Simulation summary

Within HSE06, TaVBr6 [P-31m] is found to have a theoretical E_gap of 1.1 eV.
Within r2SCAN+rVV10, Ta2WSe6 [No. 12] is found to have a number of electrons in occupied 5d states per Ta atom of 3.8, a number of electrons in occupied 5d states per W atom of 5.0, a centroid of the occupied W 5d PDOS (EF = 0) of -2.89 eV, a number of electrons in occupied 4p states per Se atom of 4.3 and a centroid of the occupied Se 4p PDOS (EF = 0) of -3.42 eV.
Within r2SCAN+U, Ti3VO8 [No. 21] is found to have a cell volume per atom of 11 Å³ per atom.
Ta2CuSi [Amm2] was studied in r2SCAN, where its ρλ product along the least favorable axis equals 16.4 ×10⁻¹⁶ Ω m².
LiThNSe [No. 166] was studied in r2SCAN, where its energy above the convex hull equals 4 meV atom⁻¹, its cohesion energy equals 5.62 eV per atom, its ρ equals 7.20 g/cc and its energy of formation including the spin-orbit interaction equals -1.908 eV per atom.
Within r2SCAN, Co4Zn5 [No. 139] is found to have a number of electrons in occupied 3d states per Co atom of 7.9, a centroid of the occupied Co 3d PDOS (EF = 0) of -2.47 eV, a number of electrons in occupied 3d states per Zn atom of 10 and a centroid of the occupied Zn 3d PDOS (EF = 0) of -7.84 eV.
SrRhSb [P21/c] was studied in r2SCAN+rVV10, where its ρλ product along the least favorable axis equals 82.9 ×10⁻¹⁶ Ω m².
Within r2SCAN, La4Sn2O [No. 139] is found to have a mean ε2 over 800–2500 nm (interband only, no Drude term) of 20.